## FrNaHgSe2 [Cmme]
r2SCAN+rVV10 shifted to the HSE06 gap results
n∞: 2.19
high-frequency dielectric constant: 4.78
index of refraction at 589 nm: 2.32
long-wavelength birefringence: 0.231
birefringence at 589 nm: 0.282
Abbe value: 11

## RhPTe [No. 14]
r²SCAN results
n(Te 5p) per atom summed over filled states: 4.0
occupied Te 5p band centre relative to the VBM: -4.09 eV

## CaFeRhC2 [No. 119]
r²SCAN results
dNN(Fe–C): 2.01 Å
dNN(Rh–C): 2.01 Å
dNN(Ca–C): 3.00 Å

## TaNi2Ir [No. 38]
r²SCAN results
n(Ta 5d) per atom summed over filled states: 4.0
DOS-weighted average of E − EF over occupied Ta 5d states: -3.63 eV
n(Ni 3d) per atom summed over filled states: 8.8
DOS-weighted average of E − EF over occupied Ni 3d states: -2.24 eV
n(Ir 5d) per atom summed over filled states: 8.0
DOS-weighted average of E − EF over occupied Ir 5d states: -3.91 eV

## FeGeSi30 [No. 1]
r²SCAN results
me* (DOS): 3.2 mₑ
effective conduction band density of states (300 K): 1.5e+20 per cm³
energy difference between the first and second conduction bands: 0.03 eV
effective hole mass: 0.37 mₑ
density-of-states mass md* for holes: 0.78 mₑ
Nv at room temperature: 1.7e+19 per cm³

## Y4MgAu [No. 216]
r²SCAN results
total spin mag. moment incl. SO coupling: 0.46 μB per formula unit

## LaNiSb [F-43m]
r2SCAN shifted to the HSE06 gap results
direct optical absorption coefficient α at λ = 589 nm: 52 per μm
η_max of an ideal 0.5 μm thick solar cell (direct transitions only): 10.8 %

## SbXe2F9 [No. 9]
r2SCAN+rVV10 results
ΔE_hull: 0.0 meV/atom
cohesive energy: 2.50 eV/atom
ρ: 4.32 g/cm^3
spin-orbit-corrected formation energy per atom: -1.608 eV/atom

## Cs8I3Br5 [No. 166]
r2SCAN+rVV10 results
I-site Vzz: 1.14 ×10²¹ V/m²
asymmetry parameter of the electric field gradient at I: 0.90
magnitude of e²qQ/h at the I site: 18.9 MHz
highest nuclear quadrupole resonance frequency of iodine: 5.09 MHz

## anhydrous calcium sulfate (CaSO4) [No. 88]
r²SCAN results
me* in the ab plane: 1.3 mₑ
electron mass parallel to the c-axis: 1.6 mₑ

## MgTi4Ir5 [No. 123]
r²SCAN results
modulus of rigidity: 91.6 GPa
Young's modulus (Y): 239 GPa
Poisson's ratio ν: 0.31
ρ: 13.1 g/cm^3
B: 205 GPa
universal elastic anisotropy (AU): 0.31

## TiRh6Zn5 [No. 65]
r²SCAN results
bulk modulus: 200 GPa

## CaLa2Ag2Al7 [No. 166]
r²SCAN results
electronic DOS at the Fermi energy: 0.42 per eV per atom

## BaCl2F8 [I-4]
r²SCAN results
n(Ba 5p) per atom summed over filled states: 6.0
occupied Ba 5p band centre relative to the VBM: -9.69 eV
n(Cl 3p) per atom summed over filled states: 3.4
occupied Cl 3p band centre relative to the VBM: -4.46 eV
n(F 2p) per atom summed over filled states: 5.4
occupied F 2p band centre relative to the VBM: -2.74 eV

## Ti5TaIr2 [P-4m2]
r²SCAN results
remark: metallic, and in good metals electrons carry most of the heat
bulk-to-shear modulus ratio: 3.46
longitudinal acoustic velocity: 5.00 km/s
vt: 2.28 km/s
mean sound velocity vm: 2.57 km/s
ΘD: 305 K
minimal lattice thermal conductivity (k_min): 0.84 W/(m K)

## V2O3F [No. 63]
r2SCAN+U results
dNN(V–O): 1.74 Å
dNN(V–F): 1.99 Å